First-principles data

compound & symmetry & functional & calculated minimum direct band gap (G0W0+SOC) [eV] & calculated minimum direct gap minus fundamental gap from G0W0 with spin-orbit coupling [eV] \\
\hline
SrB₂O₄ & Pccn, No. 56 & G0W0 from r²SCAN (with r²SCAN's spin-orbit coupling added) & 8.67 & 0.00 \\
LiI & P4/nmm, No. 129 & G0W0 from r²SCAN (with r²SCAN's spin-orbit coupling added) & 6.35 & 0.00 \\